NiPt$_2$ in Fm$\bar{3}$m / r2SCAN / ΔH$_f$: 0.13 eV atom⁻¹
LaNiGa2 in Cmmm, at 6 GPa / r2SCAN / maximum first-shell bond length around lanthanum: 3.304 Å / volumetric change: -5.686 %
ordered NaTa$_{0.5}$Nb$_{0.5}$O$_3$ in C2/c / HSE06@PBE / calculated bandgap energy: 5.83 eV
RbYOTe in Pmm2 / PET-OMat-S+D3(BJ) (machine-learned potential) / atomic volume: 33.0 Å³/atom